Calculated properties

Crystal & System & Method & Result \\
\hline
bare ZrO$_2$(-111) in the monoclinic phase & reaction SiH3(NiPr2) → SiH3* + NiPr2* (dissociative adsorption), in-plane supercell area of 1.33 nm² & r²SCAN+rVV10 & Si-O distance at the transition state (a bond that the reaction forms) 1.65 Å; N-Zr distance at the transition state (a bond that the reaction forms) 2.25 Å; Si-N distance at the transition state (a bond that the reaction breaks) 2.65 Å \\
hydrogen-terminated germanium (111) with one Ge-H bond per top-layer atom & etch step (*Ge)SiBr3 + H2O(g) → *GeH + SiBr3(OH)(g) (H2O breaking the last Si-Ge back bond), simulation cell of 1.25 nm² & r²SCAN+rVV10 & Si-O distance at the transition state (a bond that the reaction forms) 1.78 Å; Ge-H distance at the transition state (a bond that the reaction forms) 2.08 Å; O-H distance at the transition state (a bond that the reaction breaks) 1.05 Å; Si-Ge distance at the transition state (a bond that the reaction breaks) 3.20 Å; lower bound on the transition state's imaginary frequency 246 cm-1 \\